When PbSc2B2S7 (R32) is calculated with MACE-MPA-0 (machine-learned potential), the lowest optical phonon at the zone centre (negative if imaginary) is -38.73 cm⁻¹.
When ordered Ge₀.₂₅Si₀.₇₅ (Pmn2₁) is calculated with Tersoff (force field), the lowest optical phonon at the zone centre (negative if imaginary) is 134.6 cm⁻¹.
We ran GGA-PBEsol on LuGaPAs (Pmm2) and found that its lowest optical phonon at the zone centre (negative if imaginary) is 47.34 cm⁻¹.
When La₂TiScO₆ (P4/mmm) is calculated with SevenNet-0 (machine-learned potential), the lowest optical phonon at the zone centre (negative if imaginary) is -212.3 cm⁻¹.
When InAlAsBi (R3m) (at the lattice parameters of InAlAsSb) is calculated with LDA, the lowest optical phonon at the zone centre (negative if imaginary) is 35.05 cm⁻¹.
We ran GGA-PBEsol on GeSi2 (Imm2) (-0.8% biaxial strain in the (001) plane) and found that its lowest optical phonon at the zone centre (negative if imaginary) is 96.70 cm⁻¹.
We ran WC on TaZrSi₂ (R-3m) and found that its lowest optical phonon at the zone centre (negative if imaginary) is 144.1 cm⁻¹.
We ran GGA-PBE on MgSnP₂ (P3m1) and found that its lowest optical phonon at the zone centre (negative if imaginary) is 65.76 cm⁻¹.
We ran MACE-MPA-0 (machine-learned potential) on Pt₃Cd₃In₂ (Pmm2) and found that its lowest optical phonon at the zone centre (negative if imaginary) is 11.95 cm⁻¹.
When Mn3Co3Ni4 (P4mm) is calculated with MEAM (force field), the lowest optical phonon at the zone centre (negative if imaginary) is 55.49 cm⁻¹.
When geikielite (magnesium titanium trioxide) (R-3) is calculated with r²SCAN, the lowest optical phonon at the zone centre (negative if imaginary) is 226.8 cm⁻¹, the mean electronic relative permittivity is 4.384, the long-wavelength refractive index (mean over directions) is 2.094 and the birefringence (extraordinary less ordinary index) is -0.272. When it is measured, the refractive index is 2.19 (geikielite (hexagonal), mean index).
When RuNiAl₂ (P4/mmm) is calculated with WC, the lowest optical phonon at the zone centre (negative if imaginary) is 169.5 cm⁻¹.
When germanium(IV) oxide (R32) is calculated with PET-OMAD-S (machine-learned potential), the lowest optical phonon at the zone centre (negative if imaginary) is -62.93 cm⁻¹.
When Ag₂CdSn (P3m1) is calculated with GGA-PBE, the lowest optical phonon at the zone centre (negative if imaginary) is 29.17 cm⁻¹.
When delta′-niobium(III) nitride (uniaxial [0001] strain of +3%) is calculated with GGA-PBE, the lowest optical phonon at the zone centre (negative if imaginary) is 164.9 cm⁻¹.
When ordered PbGe₁.₅Si₁.₅ (Cm) is calculated with PET-OMAD-S (machine-learned potential), the lowest optical phonon at the zone centre (negative if imaginary) is 32.56 cm⁻¹.